Computed values

Crystal  Symmetry  Case  Method  Result
monoclinic Fe4 Mn1 Ni3 Pt2  Pm  +1% axial strain in the [010] direction  PBE  calculated VBM–CBM gap 0.00 eV
tetragonal Co1 Mo1 Ni1  I4mm  -  LDA  calculated VBM–CBM gap 0.00 eV
rhombohedral Ge1 O6 Sn1 Zn2  R3  -  r2SCAN  calculated Eg (direct) 2.189 eV
orthorhombic Cl2 K5 P1 S4  Amm2  -  TPSS  me* 1.40 m0